First-principles data

The (110) surface of Ti2MoPd (Fm-3m) (11.0 Å film) was studied in HSE12s (remark: doubtful: it includes the strain energy of another functional's geometry), where its surface energy γ equals 2.46 J/m2.

The (11-20) face of trigonal InAl₃P₂Sb₂ (P3m1, no. 156) (thickness t = 10.4 Å) was studied in HISS+SOC, where its IP equals 5.46 eV.

Within HSE06, a P substitutional on S (3-fold site) in monoclinic HfSnS₂Se₂ (C2, no. 5) (substituted fraction x = 1/8) is found to have a computed width of the largest electronic gap close to EF of 0.408 eV and a computed E_LUMO − E_HOMO of 0.000 eV.

The (10-10) face of rhombohedral K₂HF (R-3m, no. 166) (thickness t = 6.7 Å) was studied in PBEsol, where its IP equals 2.76 eV.

The (110) face of cubic MgPd₂Sb (Fm-3m, no. 225) (thickness t = 6.8 Å) was studied in r2SCAN, where its E_vac − EF equals 4.45 eV.

orthorhombic Ir₃Co (Imm2, no. 44) was studied in HSE12s, where its magnetic moment equals 0.74 μ_B/atom.

N substituting for O (next to 2 Cu) in Ba2CuO3 (Immm) (16.7% N) was studied in r2SCAN, where its density of states within about 0.4 eV of the Fermi energy equals 0.332 states/eV per atom.

A Sn substitutional on Rh in a sheet of RhSbS₃ (substituted fraction x = 1/8) was studied in r2SCAN+rVV10 (remark: doubtful), where its E_vac − EF equals 5.05 eV.

Within TASK, the (001) surface of ullmannite-type IrSbSe (P213) (9.3 Å film) is found to have a CBM depth below vacuum of 4.35 eV.

Within r2SCAN+rVV10, a neutral I monovacancy in orthorhombic TiI₂O₇ (Cmc2₁, no. 36) (supercell of 40 atoms) is found to have a total spin magnetic moment of the cell of 1 μ_B and a highest spin moment of any atom of 0.332 μ_B.

The (100) face of tetragonal LaPdGe₂Si (I4mm, no. 107) (thickness t = 6.7 Å) was studied in HSE12s, where its density of states within about 0.2 eV of the Fermi energy equals 0.504 states/eV per atom.

The (001) surface of Y2RhAl4Ge2 (I4/mmm) (9.8 Å film) was studied in HSE06 (remark: doubtful), where its E_vac − EF equals 2.50 eV.

Within vdW-DF2, a neutral Ge monovacancy (site 4 of 6) in tetragonal SnGe₁₁ (P-4m2, no. 115) (24-atom cell, Ge-rich growth conditions) (remark: doubtful: it includes the strain energy of another functional's geometry) is found to have an E_f of 1.19 eV.

tetragonal Ti₅Se₄ (I4/m, no. 87) was studied in r2SCAN+D3(BJ)+SOC, where its density of states within about 0.4 eV of the Fermi energy equals 0.745 states/eV per atom.

tetragonal Co₄PtNi₁₅ (P4/mmm, no. 123) was studied in vdW-DF-C09 (remark: doubtful: it includes the strain energy of another functional's geometry), where its E_form equals 0.00 eV/atom.

Within PBEsol, a neutral Sn monovacancy in orthorhombic Rb₂CdSn (Cmcm, no. 63) (supercell size: 32 atoms, reference: pure elements) (remark: doubtful) is found to have an E_f of 1.57 eV.

Within BLYP, V3Ni2 (I4/mmm) is found to have a computed electronic band gap of 0.00 eV.

The (110) face of cubic V₂MoCr (Fm-3m, no. 225) (thickness t = 10.5 Å) was studied in r2SCAN+rVV10, where its computed electronic band gap equals 0.00 eV.

Within HISS, the (110) surface of YAg2Al (Fm-3m) (9.5 Å film) is found to have a density of states within about 0.2 eV of the Fermi energy of 0.428 states/eV per atom.

GaSn2As (I-42d) was studied in SevenNet-l3i5 (machine-learned potential), where its E_form equals 0.06 eV/atom.

Within HSEsol, niobium gallium carbide MAX phase is found to have a density of states within about 0.4 eV of the Fermi energy of 0.306 states/eV per atom.

monoclinic Pb₄SSeTe₂ (P2/m, no. 10) was studied in GW (G₀W₀@PBEsol), where its computed width of the largest electronic gap close to EF equals 0.765 eV and its computed E_LUMO − E_HOMO equals 0.765 eV.

Within HSE06, trigonal Mg₂Y₃In (P-3m1, no. 164) (remark: doubtful: it includes the strain energy of another functional's geometry) is found to have an E_form of -0.35 eV/atom.

Within LDA, a neutral In monovacancy in orthorhombic Ca₅Cu₂In (Fmmm, no. 69) (supercell of 32 atoms) is found to have a density of states within about 0.4 eV of the Fermi energy of 0.735 states/eV per atom.